Simulation summary

Compound	System	Theory	Shortest bond from adsorbate N to surface Ir [Å]
HNEt2 adsorbed on bare Ir(111)	non-dissociative adsorption, θ = 0.98 nm⁻²	rev-vdW-DF2	2.21